DFT results

[GGA-PBEsol] GaAl5(11-20) (#187), 4.3 Å thick film: surface energy per unit area = 1.03 J m-2
[GGA-PBEsol] Ba8Ca (I4/mmm), (100) surface, 19.1 Å film: surface energy per unit area = 0.44 J m-2
[SevenNet-l3i5 (machine-learned potential)] CaAgF3 (R3c), (11-20) surface, 8.9 Å film: surface energy per unit area = 0.43 J m-2
[HSE06 hybrid DFT] Pt5Al (P4/mmm), (110) surface, 9.8 Å film (remark: doubtful: it includes the strain energy of another functional's geometry): surface energy per unit area = 1.84 J m-2
[HISS] Fe4Ni5(100) (#139), 3.8 Å thick film (remark: doubtful: it includes the strain energy of another functional's geometry): surface energy per unit area = 1.83 J m-2
[HSE06 hybrid DFT] lead selenide(10-10) (#194), 10.9 Å thick film (remark: doubtful: it includes the strain energy of another functional's geometry): surface energy per unit area = 0.28 J m-2
[GGA-PBEsol] RhAs (Pnma), (100) surface, 5.6 Å film: surface energy per unit area = 1.79 J m-2
[r2SCAN meta-GGA] Co2PtAl3(110) (#123), 7.9 Å thick film (remark: doubtful: the reference from which the result counts may be unsound): surface energy per unit area = 1.93 J m-2